{"formula": "CaIn₂SnTe₄ (calcium indium tin telluride)", "sg": "P2/m", "xc": "r2SCAN+rVV10", "root-mean-square displacement of Ca along one axis at 298 K [Å]": 0.120, "root-mean-square displacement of In along one axis at 298 K [Å]": 0.133, "root-mean-square displacement of Sn along one axis at 298 K [Å]": 0.128, "root-mean-square displacement of Te along one axis at 298 K [Å]": 0.118}
{"formula": "ZnInGaO₄ (zinc indium gallium oxide)", "sg": "R3m", "xc": "DFT (r2SCAN)", "average linear thermal expansion coefficient at 1000 K [×10⁻⁶ K⁻¹]": 7.9, "average linear thermal expansion coefficient at 1300 K [×10⁻⁶ K⁻¹]": 8.0}
{"formula": "Mg₂OS", "sg": "Pmmn", "case": "evaluated at temperature T = 600 K", "xc": "DFT (r2SCAN)", "phonon frequency below which 50% of the heat is carried for a grain size of 100 nm [cm^-1]": 167, "phonon frequency below which 90% of the heat is carried for a grain size of 100 nm [cm^-1]": 446}
{"formula": "Al₂CS", "sg": "I-42d", "xc": "DFT (r2SCAN)", "remark": "signs depend on the cell's orientation", "piezoelectric coefficient d14 [pC/N]": 0.4, "piezoelectric coefficient d36 [pC/N]": 1.6}
{"formula": "Ba₃CaRu₂O₉ (barium calcium ruthenium oxide)", "sg": "P-3m1", "xc": "DFT (r2SCAN)", "sum of the 0 K compliance matrix elements S11 and S12 [1/TPa]": 3.98, "0 K compliance matrix element S13 [1/TPa]": -1.55, "0 K compliance matrix element S33 [1/TPa]": 6.06}
{"formula": "C40 WSi₂", "xc": "DFT (r2SCAN)", "orientation-averaged linear expansion coefficient α(300 K) [×10⁻⁶ K⁻¹]": 7.1, "average linear thermal expansion coefficient between 300 and 1000 K [×10⁻⁶ K⁻¹]": 7.9, "full-QHA average linear expansion coefficient α at 300 K [×10⁻⁶ K⁻¹]": 7.4, "mode-averaged Grüneisen parameter ⟨γ⟩ at T = 300 K": 1.88, "thermal pressure coefficient γ_V at 300 K [MPa/K]": 5.0, "ΔV_ZP/V_static [% of volume]": 0.47, "experiment": "WSi2 (I4/mmm): linear thermal expansion coefficient 8.42 10⁻⁶/K (ceramic, mean up to 1783 K)"}
{"formula": "C2H10As2N2O4", "sg": "C2/c", "xc": "r2SCAN and r2SCAN+rVV10", "ε_∞": 2.86, "lattice contribution to the permittivity ε_latt": 2.90, "RI": 1.69, "Δn": 0.105, "reflectivity below the band gap": 0.066, "electronic contribution to the polarizability [Å³ per formula unit]": 17.6}
{"formula": "distorted perovskite SrHfS₃", "case": "free holes", "xc": "HSE06+SOC", "Seebeck coefficient S at T = 300 K and doping concentration 1e+18 cm⁻³ [uV/K]": 454, "Seebeck coefficient S at T = 300 K and doping concentration 1e+19 cm⁻³ [uV/K]": 265, "Seebeck coefficient S at T = 300 K and doping concentration 1e+20 cm⁻³ [uV/K]": 110, "Seebeck coefficient S at T = 300 K and doping concentration 1e+21 cm⁻³ [uV/K]": 46}
{"formula": "AgTaF₆ (silver tantalum fluoride)", "sg": "P4₂/mcm", "case": "electron carriers", "xc": "r2SCAN+SOC", "remark": "The electrons are so heavy that they may hop rather than move in bands, which the calculation assumes", "Seebeck coefficient S at T = 300 K and doping concentration 1e+18 cm⁻³ [uV/K]": -629, "Seebeck coefficient S at T = 300 K and doping concentration 1e+19 cm⁻³ [uV/K]": -433, "Seebeck coefficient S at T = 300 K and doping concentration 1e+20 cm⁻³ [uV/K]": -252, "Seebeck coefficient S at T = 300 K and doping concentration 1e+21 cm⁻³ [uV/K]": -129}
{"formula": "YAuSn intermetallic", "sg": "P6₃mc", "case": "electron carriers", "xc": "HSE06+SOC", "Seebeck coefficient S at T = 600 K and doping concentration 1e+18 cm⁻³ [uV/K]": -20, "Seebeck coefficient S at T = 600 K and doping concentration 1e+19 cm⁻³ [uV/K]": -21, "Seebeck coefficient S at T = 600 K and doping concentration 1e+20 cm⁻³ [uV/K]": -26, "Seebeck coefficient S at T = 600 K and doping concentration 1e+21 cm⁻³ [uV/K]": -45}
{"formula": "tachyhydrite (CaMg₂Cl₆·12H₂O)", "xc": "r2SCAN+rVV10", "remark": "has imaginary modes; without LO-TO splitting", "maximum zone-center phonon frequency (no LO-TO splitting) [cm^-1]": 3771}
{"formula": "EuSnTeO₆", "sg": "P312", "case": "evaluated at temperature T = 300 K", "xc": "DFT (r2SCAN)", "lattice thermal conductivity along the a axis within a single 100 nm grain [W m-1 K-1]": 4.5, "κ_L ∥ b (within one 100 nm grain) [W m-1 K-1]": 4.5, "lattice thermal conductivity κ_L of an individual 100 nm crystallite along the c axis [W m-1 K-1]": 2.6}
{"formula": "ZrSeS", "sg": "P3m1", "xc": "r2SCAN+SOC", "remark": "The undoped crystal's own electrons and holes change the coefficient by 10 μV/K or more up to 10¹⁹ per cm³ at 900 K, and the second set's often at heavier doping and lower temperature too. Those values hang on the gap, and on giving electrons and holes the same relaxation time. r2SCAN usually makes a gap too narrow. HSE06 gives these bands a gap of 1.19 eV", "intrinsic Seebeck coefficient at 600 K with DOS scattering [uV/K]": 411, "intrinsic Seebeck coefficient at 900 K with DOS scattering [uV/K]": 259}
{"formula": "BaSrCa2Se4", "sg": "P2/m", "xc": "r2SCAN+rVV10", "rms displacement of Ba along the a axis at 298 K [Å]": 0.094, "Ba rms displacement from equilibrium along b, ⟨u_b²⟩^(1/2), at 298 K [Å]": 0.092, "Ba c-axis RMS displacement at 298 K [Å]": 0.095, "rms displacement of Sr along the a axis at 298 K [Å]": 0.096, "Sr rms displacement from equilibrium along b, ⟨u_b²⟩^(1/2), at 298 K [Å]": 0.097, "Sr c-axis RMS displacement at 298 K [Å]": 0.102}
{"formula": "Rb3Fe2S4", "sg": "Pnma", "case": "at 300 K", "xc": "r2SCAN+rVV10", "median mean free path of heat carriers [nm]": 19, "κ-weighted median phonon speed [km/s]": 1.9, "median lifetime of heat-carrying phonons [ps]": 8.9}
{"formula": "β-LiFePO₄", "xc": "r2SCAN+U", "shortest P–O bond length [Å]": 1.53, "shortest Li–O bond length [Å]": 1.96, "shortest Fe–O bond length [Å]": 2.05}